Calculated properties

Compound; Symmetry; Case; Functional; BEEF-vdW decomposition energy ΔEd (compound minus competing-phase mixture) [meV atom⁻¹]
NH4WO3; P-4m2; compare: mixture; BEEF-vdW against the same mixture relaxed again; 95